{"formula": "α-cristobalite SiO₂(101) with a single-silanol density of 4.9 nm⁻²", "case": "band of the bend of CH bonded to two C and Zr (mixed with the C-C stretch of CH bonded to two C and Zr; the 4th highest in wavenumber of 6 such; 2 modes per cell) at the reacting site after the step O-SiMe3* + ZrCp(NMe2)3 → O-Zr(C5H5)(NMe2)2* + SiMe3(NMe2) (earlier: SiMe3(NMe2) binds at O-H and loses NMe2 as HNMe2), simulation cell of 1.6 nm²", "xc": "r2SCAN+rVV10", "remark": "not checked against measurements; the product may have lower forms", "out-of-plane IR intensity per cell [km/mol]": 76}